Computed values

Within r2SCAN, tetragonal SrMg$_{2}$SnGe (space group I4mm) is found to have a σ$_{abs}$/V for a small spherical nanoparticle in water at λ = 400–700 nm of 12 μm²/μm³ and a σ$_{abs}$/V for a small spherical nanoparticle in water at λ = 700–1350 nm of 3.1 μm²/μm³. Within r2SCAN, tetragonal Ca$_{5}$Au$_{4}$Zn (space group P4/mmm) is found to have a σ$_{abs}$/V for a small spherical nanoparticle in water at λ = 400–700 nm of 41 μm²/μm³ and a σ$_{abs}$/V for a small spherical nanoparticle in water at λ = 700–1350 nm of 4.0 μm²/μm³. orthorhombic TiIrZn (space group Cmcm) was studied in r2SCAN, where its σ$_{abs}$/V for a small spherical nanoparticle in water at λ = 400–700 nm equals 11 μm²/μm³ and its σ$_{abs}$/V for a small spherical nanoparticle in water at λ = 700–1350 nm equals 6.1 μm²/μm³. Within r2SCAN, YPdGa3 (space group Pnma) is found to have a σ$_{abs}$/V for a small spherical nanoparticle in water at λ = 400–700 nm of 13 μm²/μm³ and a σ$_{abs}$/V for a small spherical nanoparticle in water at λ = 700–1350 nm of 5.7 μm²/μm³. Within r2SCAN, V3Zn3C (space group Fd-3m) is found to have a σ$_{abs}$/V for a small spherical nanoparticle in water at λ = 400–700 nm of 12 μm²/μm³ and a σ$_{abs}$/V for a small spherical nanoparticle in water at λ = 700–1350 nm of 4.3 μm²/μm³. Within r2SCAN, tetragonal Mg$_{2}$Rh$_{5}$B$_{2}$As (space group P4/mbm) is found to have a σ$_{abs}$/V for a small spherical nanoparticle in water at λ = 400–700 nm of 14 μm²/μm³ and a σ$_{abs}$/V for a small spherical nanoparticle in water at λ = 700–1350 nm of 5.4 μm²/μm³. monoclinic MgAgGa$_{4}$ (space group P2/m) was studied in r2SCAN, where its σ$_{abs}$/V for a small spherical nanoparticle in water at λ = 400–700 nm equals 5.5 μm²/μm³ and its σ$_{abs}$/V for a small spherical nanoparticle in water at λ = 700–1350 nm equals 1.5 μm²/μm³. ZrTi (space group Pmc21) was studied in r2SCAN, where its σ$_{abs}$/V for a small spherical nanoparticle in water at λ = 400–700 nm equals 12 μm²/μm³ and its σ$_{abs}$/V for a small spherical nanoparticle in water at λ = 700–1350 nm equals 3.8 μm²/μm³.